Computed values

BaSb$_2$Bi in C2/m, monoclinic by PET-OMat-S (machine-learned potential) → volume 37.8 Å³/atom
LiAg$_5$Sb$_2$O$_8$ in P-4, tetragonal by PBEsol → volume 14.4 Å³/atom
zinc-blende BeS, under uniaxial strain of -1% in the [001] direction by PET-OMat-S (machine-learned potential) → volume 14.4 Å³/atom
ordered In$_{0.4}$Ga$_{0.4}$Al$_{0.2}$Sb in I-4m2, tetragonal by r²SCAN → volume 31.4 Å³/atom